the gas-phase dissociative ionization e⁻ + Se(OH)(OtBu) → Se(OtBu) + OH⁺ + 2 e⁻ was studied in r2SCAN-D4//ωB97X-D3(BJ) (remark: not checked against measurements), where its thermochemical threshold energy at 0 K equals 15.76 eV. Within ωB97M-V//ωB97X-D3(BJ), the gas-phase dissociative electron attachment e⁻ + WCl4(OiPr)2 → WCl3(OiPr)2⁻ + Cl (remark: not checked against measurements; far from the other functionals) is found to have a thermochemical threshold energy at 0 K of -0.02 eV. Within CCSD(T)//ωB97X-D3(BJ), the gas-phase dissociative electron attachment e⁻ + ZnMe(SiCl3) → Zn(SiCl3) + CH3⁻ (remark: not checked against measurements) is found to have a thermochemical threshold energy at 0 K of 3.07 eV. the gas-phase dissociative electron attachment e⁻ + ScCl2(NMe2) → ScCl2⁻ + NMe2 was studied in B2GP-PLYP-D3(BJ)//ωB97X-D3(BJ) (remark: not checked against measurements), where its thermochemical threshold energy at 0 K equals 2.49 eV. dissociative electron attachment to Mg(OH)(N,N'-dimethylacetamidinate) in the gas phase, giving Mg(OH)⁻ + the neutral N,N'-dimethylacetamidinyl radical (Me-amd: N,N'-dimethylacetamidinato) was studied in ωB97M-V//ωB97X-D3(BJ) (remark: not checked against measurements), where its thermochemical threshold energy at 0 K equals 3.18 eV. the gas-phase dissociative ionization e⁻ + NbPhCl4 → NbPhCl3 + Cl⁺ + 2 e⁻ was studied in r2SCAN-D4//ωB97X-D3(BJ) (remark: not checked against measurements), where its thermochemical threshold energy at 0 K equals 16.37 eV. Within CCSD(T)//ωB97X-D3(BJ), the reaction Co(SiCl3)(CO)(g) + e⁻ → Co(CO)⁺(g) + SiCl3⁻(g) + e⁻ (remark: not checked against measurements) is found to have a thermochemical threshold energy at 0 K of 7.02 eV. Within CCSD(T)//ωB97X-D3(BJ), electron-impact cracking of OsF5 gas to OsF4⁺ + F + 2e⁻ (remark: not checked against measurements; a ground state's spin is unsure) is found to have a thermochemical threshold energy at 0 K of 14.37 eV. Within ωB97M-V//ωB97X-D3(BJ), the gas-phase dissociative ionization e⁻ + CrO2(OH)(OtBu) → CrO2(OH) + OtBu⁺ (rearranged) + 2 e⁻ (remark: not checked against measurements; the double hybrid and the other functionals disagree) is found to have a thermochemical threshold energy at 0 K of 8.74 eV. the gas-phase dissociative ionization e⁻ + Hf(NMe2)3(NSi2H6) → Hf(NMe2)3 + NSi2H6⁺ (rearranged) + 2 e⁻ was studied in r2SCAN-D4//ωB97X-D3(BJ) (remark: not checked against measurements), where its thermochemical threshold energy at 0 K equals 10.89 eV. Within B2GP-PLYP-D3(BJ)//ωB97X-D3(BJ), the gas-phase dissociative electron attachment e⁻ + InCl2(hmds) → InCl(hmds) + Cl⁻ (hmds: bis(trimethylsilyl)amido) (remark: not checked against measurements) is found to have a thermochemical threshold energy at 0 K of 0.33 eV. the gas-phase ion-pair formation e⁻ + NbF5(PMe3) → NbF4(PMe3)⁺ + F⁻ + e⁻ was studied in B2GP-PLYP-D3(BJ)//ωB97X-D3(BJ) (remark: not checked against measurements), where its thermochemical threshold energy at 0 K equals 8.63 eV. Within CCSD(T)//ωB97X-D3(BJ), the gas-phase dissociative ionization e⁻ + TiF4(AsH3) → TiF4 + AsH3⁺ + 2 e⁻ (remark: not checked against measurements; some of this molecule's thresholds have a large triples correction) is found to have a thermochemical threshold energy at 0 K of 9.83 eV. Within r2SCAN-D4//ωB97X-D3(BJ), the gas-phase dissociative ionization e⁻ + V(OH)(OEt)3 → V(OEt)3 + OH⁺ + 2 e⁻ (remark: not checked against measurements) is found to have a thermochemical threshold energy at 0 K of 17.25 eV. Within B2GP-PLYP-D3(BJ)//ωB97X-D3(BJ), the gas-phase ion-pair formation e⁻ + WO2(OtBu)2 → WO2(OtBu)⁻ + OtBu⁺ (rearranged) + e⁻ (remark: not checked against measurements) is found to have a thermochemical threshold energy at 0 K of 8.89 eV. the gas-phase dissociative electron attachment e⁻ + Pd(OH)(Me-amd) → Pd(Me-amd) + OH⁻ (Me-amd: N,N'-dimethylacetamidinato) was studied in ωB97M-V//ωB97X-D3(BJ) (remark: not checked against measurements), where its thermochemical threshold energy at 0 K equals 1.14 eV.